Computed values

Within DFT-r2SCAN, Mg8PdAg2 (C2/m, #12) is found to have a field gradient Vzz (Pd) of 1.70 ×10²¹ V/m², a field gradient's asymmetry (Pd) of 0.93, a quadrupole coupling size (Pd) of 27.1 MHz, a highest NQR line (Pd) of 7.25 MHz, a field gradient Vzz (Ag) of 3.02 ×10²¹ V/m² and a field gradient's asymmetry (Ag) of 0.40.
CeSm5N6 (C2/m, #12) was studied in DFT-r2SCAN, where its nearest neighbours (Ce–N) equals 2.47 Å and its nearest neighbours (Sm–N) equals 2.51 Å.
Y2Pd2O5 (P4_2/m, #84) was studied in DFT-r2SCAN, where its field gradient Vzz (Y) equals 1.48 ×10²¹ V/m² and its field gradient's asymmetry (Y) equals 0.94.
CuAuZn2 (Pmmn, #59) was studied in DFT-r2SCAN, where its colour CIELAB (L*) equals 90, its colour CIELAB (a*) equals -3, its colour CIELAB (b*) equals 28 and its colour CIELAB (C*) equals 28.
SrAcAgTe3 (P21/m) was studied in r²SCAN+rVV10, where its nearest neighbours (Ag–Te) equals 2.90 Å, its nearest neighbours (Ac–Te) equals 3.25 Å and its nearest neighbours (Sr–Te) equals 3.39 Å.
Sr2RhPd3As4 (P-4m2, #115) was studied in DFT-r2SCAN, where its calculated band gap equals 0.00 eV.
SrYb2O4 (Pnma) was studied in DFT-r2SCAN, where its bulk over shear modulus equals 1.79, its longitudinal sound speed equals 5.21 km/s, its transverse sound speed equals 2.95 km/s, its mean sound speed equals 3.28 km/s, its Debye temperature equals 405 K and its minimum lattice thermal conductivity equals 1.1 W/(m K).
C13H10O4 (P-1) was studied in r²SCAN+rVV10, where its mean electron mass equals 5.40 electron masses.
Ti3Mn2In (P4/mmm) was studied in DFT-r2SCAN, where its volume equals 15.0 Å³ per atom.
Within r²SCAN+U shifted to the HSE06 gap, Ca2TiTaO6 (P2_1/m, #11) is found to have a refractive index at 589 nm (along b) of 2.22, a refractive index at 589 nm (at 42° from a) of 2.26 and a refractive index at 589 nm (at 42° from c) of 2.48.
MnIn2HfO6 (R3, #146) was studied in r²SCAN+U, where its shear modulus equals 62.1 GPa, its Young's modulus equals 166 GPa, its Poisson ratio equals 0.34, its density equals 7.43 g/cm³, its hydrostatic bulk modulus equals 167 GPa and its universal anisotropy index equals 0.26.
CrAu6Zn2 (P-1, #2) was studied in DFT-r2SCAN, where its sizes of spin moments (with spin-orbit coupling, Cr) equals 3.69 μB.